First-principles data

LAK on r2SCAN geometries predicts that an O atom (bonded to 1 In, 1 Ga and 1 Zn; 1.62 Å from the defect) at interstitial H (charge -1; as a hydroxyl; nearest metals Ga at 2.3 Å, Zn at 2.6 Å, In at 2.8 Å, In at 2.8 Å and Zn at 2.9 Å) in amorphous InGaZnO4 of low density (5.53 g/cm³) (remark: such values missed their lab check; a learned potential made the glass; it may ionize in a larger cell; metals trap two of the electrons, and in HSE06 such forms are almost never as stable as charge +1; includes a lasting rearrangement of the glass) has a C_Q(¹⁷O) of -2.11 MHz. ωB97M-V//ωB97X-D3(BJ) gives the gas-phase reaction HF + cyclo[CH2SiH2CH2SiH2] → CH3SiH2CH2SiH2F (second reactant: a molecular model of a carbosilane ring of two Si; surface modeled: a low-k organosilicate) (remark: not checked against measurements) an enthalpy of reaction at 298 K of -215.9 kJ mol⁻¹, a ΔG of reaction at 100 °C and 1 bar of -175.8 kJ mol⁻¹, a ΔG of reaction at 200 °C and 1 bar of -164.3 kJ mol⁻¹, a ΔG of reaction at 300 °C and 1 bar of -152.6 kJ mol⁻¹ and a ΔG of reaction at 400 °C and 1 bar of -140.9 kJ mol⁻¹. HSE06+D3(BJ)//r2SCAN+rVV10 predicts that Ag_6 cluster on low-cristobalite SiO2(101) with 4.9 single silanol groups per square nanometre (unreacted with the surface) (remark: the same calculation in r2SCAN+rVV10 missed its lab check; the flat form isn't level) has an energy of the heaped or upright form less the flat-lying form of -0.05 eV. r2SCAN+rVV10+SOC gives substitutional Be on the B site (Be_B) in freestanding monolayer h-BN (remark: the conduction band edge is a weakly bound state; such values missed their lab check) a (0/−) level's depth below the conduction band minimum of 4.13 eV. LAK on r2SCAN geometries predicts that Si:As (Fd-3m, [As] = 2.3×10²⁰ cm⁻³, 0.463% of Si sites) (non-SOC calculation, ordered array of neutral impurities, host at its undoped r2SCAN lattice constants) (remark: the same calculation in HSE06 missed its lab check) has a calculated Δ(E_C − E_V) on doping for the host-like band edges of -0.012 eV. HSE06 hybrid DFT predicts that copper at the zirconium position in monoclinic ZrO2 (charge -2, spin 1/2, about C1 symmetry, nucleus: Zr with 7 O at 2.01 to 2.31 Å, 3.6 Å from the atom with the most spin) has a Voronoi spin population of the atom of 0.003 electrons, a net s-electron spin within the atom's projector augmented-wave sphere of 0.001 electrons and a d-orbital spin population in the atom's PAW sphere of 0.002 electrons. r2SCAN meta-GGA predicts that an O atom (bonded to 4 In; 3.85 Å from the defect) at interstitial H (charge -1; as a hydroxyl; nearest metals In at 2.6 Å, Ga at 2.7 Å, In at 2.7 Å, In at 3.1 Å and Zn at 3.2 Å) in amorphous phase of In-Ga-Zn-O with 10:1:1 cation stoichiometry (remark: not checked against measurements; a learned potential made the glass; metals trap two of the electrons, and in HSE06 such forms are almost never as stable as charge +1; includes a lasting rearrangement of the glass; without the cell's charged background, about 0.2 eV higher per unit of positive charge; with the core hole its sign may differ) has an initial-state ΔBE(O 1s) vs. the O mean in the defect-free film of 0.01 eV and a ΔE_B(O 1s, initial state) with respect to the same site in the defect-free cell of -0.17 eV. rev-vdW-DF2//r2SCAN+rVV10 predicts that the removal of one surface atom as Ru(g) on initially bare Ru(0001), after adsorbing 1.3 S per nm² (0.76 nm² cell) (remark: not checked against measurements; an upper bound) has a lowest removal energy found among the sites, with any ligands supplied by the surface of 9.04 eV. ωB97X-D3(BJ) predicts that gaseous ICl2 (name: iodine dichloride) has a Hirshfeld charge on I of 0.33 e, a Hirshfeld charge per Cl atom of -0.17 e, a Hirshfeld ρ_s(I) of 0.48 and a spin population (Hirshfeld) of each chlorine atom of 0.26. DLPNO-CCSD(T)/CBS//B3LYP-D4 plus ωB97M-V/SMD solvation gives the aqueous cleavage of the Si-Si bond of SiH2-SiH2 in the ring SiH2(SiH2)3 (a cluster model of amorphous silicon) by F⁻ (extra explicit waters: 3, etchant: 1 M, mechanism: associative) (remark: this method missed its lab check) a G(TS4) − G(separated reactants) for H transfer at 25 °C of 60.3 kJ mol⁻¹ and a relative free energy of the product complex (PC) at 25 °C, with the sum of the isolated reactants set to zero of -68.3 kJ mol⁻¹. rev-vdW-DF2//r2SCAN+rVV10 gives the reaction [C2H3O2]* + MoO2Cl2 → Cl* + [C2H3O2]MoO2Cl at a full inhibitor layer of acetic acid (bound by AcOH + NH2* → C2H3O2* + NH3; 4.3 per nm²), less one molecule per cell, on a-Si3N4 with 4.3 NH2/nm² and 4.3 NH/nm² (1.16 nm² of surface per supercell) (remark: not checked against measurements; from a constrained structure, not a true saddle; its edge-sharing tetrahedra may be unusually reactive; one patch of a glass that a learned potential made; the slab has a lower form) a ΔE_TS (vs. separated reactants) of 0.70 eV and a reaction barrier from the adsorbed state of 1.77 eV. harmonic transition-state theory on rev-vdW-DF2 predicts that the reaction Ti(N(CH3)2)(Cp)* → Ti(Cp)* + N(CH3)2* on Al-terminated γ-TiAl(110) (remark: this method missed its lab check on barriers) has a lg(k_fwd/s⁻¹) at 200 °C of 3.3, a lg(k_fwd/s⁻¹) at 300 °C of 5.1, a lg(k_fwd/s⁻¹) at 400 °C of 6.3 and a log10 of the reverse reaction rate per site in s⁻¹ at unit coverages and 300 °C of 5.4. r2SCAN on r2SCAN+rVV10 geometries predicts that a surface Mo atom (bonded to 10 Mo, and to F of the adsorbate; level with the adsorbate-free surface's top heavy atom; one of 6 alike) beside reacted XeF2 (split into Xe (on Mo) and 2 × F (on Mo)) on bare Mo(110) (coverage 0.89 per nm²) (remark: other products may be lower) has a net Bader charge of the molybdenum atom in the ground state of 0.13 e and a Mo Bader charge (core-hole state, incl. hole charge) of -0.28 e. r2SCAN meta-GGA predicts that C-doped SiGe (F-43m, 7.3×10²⁰ cm⁻³, 3.12% of Ge sites substituted) (long-range-ordered alloy, periodic impurities in the neutral charge state, lattice vectors from r2SCAN before doping, defect point group -43m) (remark: not checked against measurements) has a mean NN distance d_NN of C of 2.033 Å, a magnitude of the C off-centring from the lattice site of 0.00 Å and an average bond length of the replaced host atom before doping of 2.402 Å. HSE06-D3//r2SCAN+rVV10 gives HfCl4/F-covered AlN(0001), 3 F per 4 top Al (molecular adsorbate, areal density 1.00 nm⁻²) (remark: not checked against measurements; the slab has an unscreened polarization field; a bond of the surface opens) an adsorption energy, negative when adsorption is favourable of -3.60 eV. r2SCAN+rVV10 predicts that P42/nmc-phase Hf0.5Zr0.5O2 whose cation sites are 3.12% Sr and whose O sites are 1.56% vacant, the vacancies compensating the dopant (coherent with the (111) plane of the polar phase at +2% biaxial strain, in its own most stable orientation, one SQS supercell (Zr16Hf15SrO63)) (remark: the tetragonal cell is distorted, and is tetragonal only on average) has a mean BEC of Sr of 2.58 e, a mean BEC of Hf of 5.23 e, a mean BEC of Zr of 5.36 e and a mean BEC of O of -2.65 e. scalar-relativistic CCSD(T) predicts that an isolated pair of neutral Zn and Re atoms (lowest electronic state found, classical scattering by the repulsive part of the potential, by centre-of-mass energy) (remark: not checked against measurements; less sure, as one determinant describes the pair poorly) has a momentum-transfer cross section at 100 eV of 4.44 Å². ωB97M-V//ωB97X-D3(BJ) predicts that the gas-phase dissociation PGMEA⁻ (in loosely held pieces) → CH3OCH2CH(CH3)OCO⁻ + CH3 (parent molecule: 1-methoxy-2-propyl acetate) (remark: not checked against measurements; the ion is at best metastable) has a 0 K dissociation energy of 2.34 eV. r2SCAN-D4//PBE0-D3(BJ) gives the gas-phase reaction PbBr2 → PbBr + Br (remark: spin-orbit coupling is treated only roughly) a BDE at 298 K of 284.0 kJ mol⁻¹. r2SCAN + defect scattering theory gives off-center Si on Ca's site in CaSi2 [R-3m] (remark: not checked against measurements; may not be converged with the cell's size) an orientationally averaged specific residual resistivity (dilute limit) of 26.5 μΩ cm per at.%, a Δρ_0,a/c in the dilute limit of 15.4 μΩ cm per at.% and a Δρ_0,c per at.% in the dilute limit of 48.8 μΩ cm per at.%. a collision-limit estimate on ωB97M-V//PBE0-D3(BJ) with Lindemann falloff gives the gas-phase reaction CH3CH(CH3)NCH2 → CH3CHNCH2 + CH3 (remark: not checked against measurements) an upper bound on the rate constant as log10(k/s⁻¹), 300 °C, 100 Pa N2 of -9.4. a mean-field microkinetic model on rev-vdW-DF2 (worse than guessing on published processes) gives thermal ALD of TiSi2 on Si-terminated C49-TiSi2(021) (axes a < c < b) from Ti(N(CH3)2)4, then Si2H6 (doses: 10 Pa for 2 s then 100 Pa for 10 s, with 5 s purges) (remark: this model missed its lab check; the model has no sink for the precursor's carbon, so any that stays limits growth; no growth of TiSi2, with solid Si3N4 favoured; that may be false, as this functional puts deposition too far uphill) a net per-cycle Si growth at 200 °C of 0.00 atoms/nm², a net per-cycle Ti growth at 200 °C of 0.00 atoms/nm², a net per-cycle Si growth at 300 °C of 0.00 atoms/nm² and a net per-cycle Ti growth at 300 °C of 0.00 atoms/nm². ωB97M-V//ωB97X-D3(BJ) gives gaseous Si(SiMe3)F3 (name: trifluoro(trimethylsilyl)silane) an RMS radius of the orbital vacated by vertical ionization of 2.0 Å. PBEsol on HSE06 geometries gives a defect pair of boron at the silicon position and a vacant silicon site in zinc-blende Si0.5Ge0.5 (an ordered alloy, charge -1, spin 1, about Cs symmetry, nucleus: Si with 4 Ge at 2.40 to 2.43 Å, 5.74 Å from the atom with the most spin, mean of 2 alike) (remark: the isotropic part lacks core polarization) an A_iso(²⁹Si) of -11.1 MHz and an anisotropic part b of the silicon-29 hyperfine interaction (where A∥ = a + 2b) of -2.87 MHz. HSE06+D3(BJ)//r2SCAN+rVV10 gives a 2-atom Cu cluster on monolayer MoS2 (unreacted with the surface) (remark: the same calculation in r2SCAN+rVV10 missed its lab check) an energy of the heaped or upright form less the flat-lying form of 0.07 eV. LAK on r2SCAN geometries predicts that an In atom (neighbours O at 2.03, 2.05, 2.14, 2.16 and 2.46 Å; nearest metal Zn at 2.90 Å; 4.42 Å from the defect) at an O vacancy (charge +1; the missing O was bonded to 2 In, 1 Ga and 1 Zn; nearest metals Ga at 1.8 Å, Zn at 2.0 Å, In at 2.5 Å, In at 3.0 Å and Ga at 3.5 Å) in amorphous phase of In-Ga-Zn-O with 5:1:3 cation stoichiometry (remark: a learned potential made the glass; this form is never the stable one in HSE06) has a s-channel spin population in the atom's projector augmented-wave sphere of -0.001 electrons, an on-site p spin magnetisation within the PAW radius of -0.002 electrons and a d-orbital spin population in the atom's PAW sphere of 0.000 electrons. HSE06 hybrid DFT predicts that a substitutional nitrogen impurity (N_O) in an amorphous oxide of In and Zn in the atomic ratio 5:1 (O site, first coordination shell in the undefected structure: 3 In at 2.06, 2.13, 2.24 Å) (remark: a learned potential made the glass; not checked against measurements, and a related check on crystals missed; the RPA puts such levels lower in energy; one site in one model; includes a lasting rearrangement of the glass) has a (+/−) level's depth below the conduction band minimum of -0.18 eV. RPBE on rescaled r2SCAN geometries gives interstitial carbon in Nb [No. 229] (lowest-energy site, C coordinated by 6 Nb, relative to C in diamond) (remark: the same calculation in r2SCAN missed its lab check on heats of solution) a solution energy E_sol excluding zero-point energy of -0.92 eV. a collision-limit estimate on ωB97M(2)//PBE0-D3(BJ) predicts that the gas-phase reaction SiEt4 → SiEt3 + Et (remark: not checked against measurements) has a log10(k∞,max/s⁻¹) at 200 °C of -20.4, a log10(k∞,max/s⁻¹) at 300 °C of -13.2 and a log10(k∞,max/s⁻¹) at 400 °C of -8.2. HSE06 hybrid DFT gives copper at the gallium position in α-GaN (M_tot = 3 μ_B at q = +1, M_tot = 2 μ_B at q = 0) (remark: such barriers missed their lab check, and real ones can be far lower) a classical hole capture barrier at charge 0 from the configuration coordinate diagram of 0.00 eV and a Marcus activation energy for hole capture by the defect in charge state 0 of 0.00 eV. ωB97M(2)//PBE0-D3(BJ) predicts that the gas-phase reaction Sn(iPr)(NMe2)3 + HF → Sn(iPr)F(NMe2)2 + HNMe2 (remark: not checked against measurements) has a reaction enthalpy at 298 K of -69.3 kJ mol⁻¹. r2SCAN+rVV10 predicts that MoO2Cl2 adsorbed on a full inhibitor layer of bis(dimethylamino)dimethylsilane (bound by SiMe2(NMe2)2 → SiC6H17N2* + ½ H2; 1.2 per nm²), less one molecule per cell, on clean Pt(111) surface (1.67 nm² of surface per supercell) (remark: not checked against measurements) has a molecular adsorption energy (negative if bound) of -1.61 eV.